tetragonal Cs2TlCd2Br7 [No. 139] by r2SCAN+rVV10 -> calculated minimum direct band gap with spin-orbit coupling 2.51 eV
monoclinic LiCa2ReN4 [No. 11] by DFT (r2SCAN) -> calculated minimum direct band gap with spin-orbit coupling 2.12 eV
Li2LaNpO6 [R-3] by DFT (r2SCAN) -> calculated minimum direct band gap with spin-orbit coupling 1.16 eV
monoclinic RbPt3AlO8 [No. 8] by DFT (r2SCAN) -> calculated minimum direct band gap with spin-orbit coupling 1.73 eV
triclinic Sc3CI5 [No. 2] by r2SCAN+rVV10 -> calculated minimum direct band gap with spin-orbit coupling 0.65 eV
tetragonal Tl2BaTa2O7 [No. 139] by DFT (r2SCAN) -> calculated minimum direct band gap with spin-orbit coupling 2.64 eV
monoclinic Tl2Nb3Cl9 [No. 12] by r2SCAN+rVV10 -> calculated minimum direct band gap with spin-orbit coupling 1.11 eV
triclinic K2Bi2SeS3 [No. 1] by r2SCAN+rVV10 -> calculated minimum direct band gap with spin-orbit coupling 1.22 eV
rhombohedral ZrSn(BO3)2 [No. 148] by DFT (r2SCAN) -> calculated minimum direct band gap with spin-orbit coupling 3.75 eV
orthorhombic BiAlS3 [No. 40] by r2SCAN+rVV10 -> calculated minimum direct band gap with spin-orbit coupling 1.93 eV
RbHg(HF2)F4 [P-1] by DFT (r2SCAN) -> calculated minimum direct band gap with spin-orbit coupling 1.41 eV
K2HfCl6 [P21/c] by r2SCAN+rVV10 -> calculated minimum direct band gap with spin-orbit coupling 4.58 eV
triclinic In(IO3)2(OH)·H2O [No. 2] by r2SCAN+rVV10 -> calculated minimum direct band gap with spin-orbit coupling 4.08 eV
rhombohedral Cs2Rb2KCuSb2 [No. 166] by r2SCAN+rVV10 -> calculated minimum direct band gap with spin-orbit coupling 1.32 eV
tetragonal LiHgVO4 [No. 113] by r2SCAN+rVV10 -> calculated minimum direct band gap with spin-orbit coupling 2.85 eV
orthorhombic LiTlTiO3 [No. 63] by DFT (r2SCAN) -> calculated minimum direct band gap with spin-orbit coupling 3.05 eV
Cs2AuTaSe4 [Fddd] by r2SCAN+rVV10 -> calculated minimum direct band gap with spin-orbit coupling 2.00 eV
orthorhombic lead(II) titanate [No. 74] by DFT (r2SCAN) -> calculated minimum direct band gap with spin-orbit coupling 1.83 eV
rhombohedral NbSb3(PO4)6 [No. 146] by DFT (r2SCAN) -> calculated minimum direct band gap with spin-orbit coupling 1.87 eV
orthorhombic YBi2NpO8 [No. 65] by DFT (r2SCAN) -> calculated minimum direct band gap with spin-orbit coupling 0.25 eV
orthorhombic BiGaO3 [No. 62] by DFT (r2SCAN) -> calculated minimum direct band gap with spin-orbit coupling 2.95 eV
monoclinic Pb(NH3)2Br2 [No. 12] by r2SCAN+rVV10 -> calculated minimum direct band gap with spin-orbit coupling 3.20 eV
rhombohedral RbIrS2 [No. 160] by DFT (r2SCAN) -> calculated minimum direct band gap with spin-orbit coupling 1.60 eV
triclinic SnH6C2OSF2 [No. 2] by r2SCAN+rVV10 -> calculated minimum direct band gap with spin-orbit coupling 4.54 eV